DFT results

crystal	case	theory	remark	transition level above valence band of bixbyite In2O3 (+4/+3) [eV]
O vacancy decorated with 2 H atoms close to the a-Al2O3/bixbyite-In2O3(001) interface	distance to interface 1: 7.3 Å, bixbyite In2O3 side	HISS	one site in one model; a metastable level in HSE06; the passivant doesn't stay bonded at the defect; an unsure charge correction; the same calculation in HSE06 missed its lab check	3.29